{"formula": "baddeleyite-type hafnium dioxide", "case": "Hf-site La next to Hf-site Nb, charge +1, spin 1/2, about C1 symmetry, nucleus: La with 7 O at 2.30 to 2.42 Å, part of the defect, 4.38 Å from the atom with the most spin", "xc": "HSE", "remark": "the isotropic part lacks core polarization", "¹³⁹La isotropic hyperfine coupling constant [MHz]": 120, "¹³⁹La dipolar hyperfine term A_dip (A∥ = A_iso + 2A_dip) [MHz]": 38.5}
{"formula": "diamond-cubic Ge", "sg": "Fd-3m", "case": "Pd on Ge's site, net spin 1 μB at charge -1 and 0 μB at charge -2", "xc": "DD-r²SCAN", "remark": "the spin is unsure; such values missed their lab check", "E(q = -1, R_eq of q = -2) − E(q = -1, R_eq of q = -1) [eV]": 0.07, "Huang–Rhys factor in charge state -1, starting from the geometry of charge state -2": 7.0, "accepting-mode phonon energy ħΩ for charge state -1, along the -1/-2 configuration coordinate [meV]": 10, "E(q = -2, R_eq of q = -1) − E(q = -2, R_eq of q = -2) [eV]": 0.10, "Huang–Rhys factor in charge state -2, starting from the geometry of charge state -1": 12, "accepting-mode phonon energy ħΩ for charge state -2, along the -1/-2 configuration coordinate [meV]": 8}
{"formula": "fluorinated bixbyite In2O3(111), with 3.4 F per nm²", "case": "ligand transfer F* + AlCl(CH3)2 → Cl* + AlF(CH3)2, which hands Cl to a top In atom (originally bonded to 3 O and 3 F), 1.78 nm² cell", "xc": "rev-vdW-DF2//r²SCAN+rVV10", "remark": "not checked against measurements; the reagent may bind far more strongly at the surface's O", "energy of adsorption before the reaction step (negative if bound) [eV]": -2.05}
{"formula": "Cu", "sg": "Fm-3m", "case": "randomly placed Pt atoms on Cu sites, 2.9 per 100 lattice sites", "xc": "GGA-PBEsol", "density of states at the Fermi level [states/(eV atom)]": 0.30}
{"formula": "amorphous In-Ga oxide (In:Ga = 2:1)", "case": "Ga atom (neighbours O at 1.81, 1.82 and 1.89 Å; H at 1.65 Å; nearest metal In at 3.30 Å; 1.65 Å from the defect) at an O vacancy holding two H (charge 0; as two H on metals; the missing O was bonded to 2 In and 1 Ga; nearest metals Ga at 1.9 Å, In at 2.0 Å, In at 2.1 Å, In at 3.4 Å and In at 3.8 Å)", "xc": "HSE06 on r²SCAN geometries", "remark": "such values missed their lab check; a learned potential made the glass; the structure isn't a minimum in HSE06; includes a lasting rearrangement of the glass", "C_Q (e²qQ/h) of ⁷¹Ga [MHz]": 14.6, "EFG asymmetry parameter η": 0.67}
{"formula": "am-Al2O3 with a surface OH concentration of 7.2 per nm²", "case": "O atom (bonded to C and Hf; O-C 1.40 Å, O-Hf 1.93 Å) of intact adsorbed Hf(OiPr)4, coverage 0.45 per nm²", "xc": "r²SCAN on r²SCAN+rVV10 geometries", "remark": "one small patch, and a learned potential made the glass; the surface is metastable, as it has a lower form", "Q_Bader of O (ground state) [e]": -1.23, "O Bader charge (core-hole state, incl. hole charge) [e]": -0.71, "adsorbate's uptake of Bader electrons in response to core ionisation (overstates the charge transfer)": 0.11}
{"formula": "reaction Al(N(CH3)2)3* → Al(N(CH3)2)2* + N(CH3)2* on Al/Sc-terminated Al3Sc(111) precovered with 2.0 acac per nm²", "case": "2.03 nm² cell, acac: acetylacetonate", "xc": "harmonic transition-state theory on rev-vdW-DF2", "remark": "this method missed its lab check on clean surfaces' barriers; may be too fast, as any rise to the separated fragments isn't counted", "log10(s_r) at 300 °C, with s_r the reactive sticking coefficient without blocking by the layer": 0.0}
{"formula": "gaseous PH2(OH)", "case": "name: hydroxyphosphine", "xc": "binary-encounter-Bethe (BEB) theory on G0W0 levels//ωB97X-D3(BJ)", "remark": "not checked against measurements", "σ_ion (total, electron impact, 12 eV) [Å²]": 0.306, "σ_ion (total, electron impact, 15 eV) [Å²]": 0.964, "σ_ion (total, electron impact, 20 eV) [Å²]": 2.35, "σ_ion (total, electron impact, 30 eV) [Å²]": 4.36, "σ_ion (total, electron impact, 50 eV) [Å²]": 5.96, "σ_ion (total, electron impact, 70 eV) [Å²]": 6.29}
{"formula": "an intermediate of the gas-phase reaction Hf(MeCp)2(CH3)2 + HOSiH2OSiH2OH → Hf(OSiH2OSiH2OH)(MeCp)2(CH3) + CH4", "case": "singlet, whose only reacting bonds are the old H-O and the new H-C; path: direct proton transfer from the second OH; second reactant: a molecular model of a pair of neighbouring silanols; surface modeled: silica", "xc": "ωB97M-V//ωB97X-D3(BJ)", "remark": "not checked against measurements", "enthalpy minus the summed enthalpies of the isolated reactants, all at 298 K [kJ mol⁻¹]": -209.3}
{"formula": "rutile germanium oxide", "case": "interstitial H, charge +1, no free-carrier scattering, averaged over directions", "xc": "PBEsol (partly with r²SCAN force constants) + T-matrix and Boltzmann transport", "remark": "the same calculation in r2SCAN missed its lab check on dopants that give free carriers; the defect's scattering is probably a little low", "phonon thermal conductivity at 300 K and a defect density of 1 × 10¹⁷ cm⁻³ [W/(m K)]": 44.9, "lattice component of the thermal conductivity at 300 K with 1 × 10¹⁸ defects per cm³ [W/(m K)]": 44.9, "lattice thermal conductivity (LTC) with 1 × 10^19 defects/cm^3 at T = 300 K [W/(m K)]": 44.5, "lattice heat conductivity for 1 × 10²⁰ defects per cubic centimetre at 300 K [W/(m K)]": 41.2, "κ_lat(300 K) at a defect concentration of 1×10²¹ cm⁻³ [W/(m K)]": 27.4}
{"formula": "Si (silicon)", "sg": "Fd-3m, cubic", "case": "(111) cleavage with Ni occupying interstitial sites on the fracture plane, 1.95 Ni per nm² or 1 per 4 primitive cells of the plane, neutral cell, cut between atomic planes 2.36 Å apart", "xc": "PBEsol on rescaled r²SCAN geometries", "remark": "not checked against measurements; may depend on the slab's thickness; less certain, as the guest may lift the face's reconstruction", "relaxed ΔW_sep per Ni atom (bulk-to-surface E_seg, negative if embrittling) [eV]": -1.13, "relative change in relaxed W_sep vs. the pure crystal [%]": -12.5, "relaxed W_sep (total for the two surfaces) [J/m2]": 2.48}
{"formula": "wurtzite zinc(II) oxide", "case": "Zn-site Li next to the O vacancy, charge 0, spin 1/2, about Cs symmetry, nucleus: O with 4 Zn at 1.94 to 1.99 Å, 1.94 Å from the atom with the most spin, mean of 2 alike, the higher in isotropic coupling's size of 2 such", "xc": "HSE", "remark": "this charge is never the stable one", "integrated p spin density inside the atomic PAW sphere [electrons]": 0.025}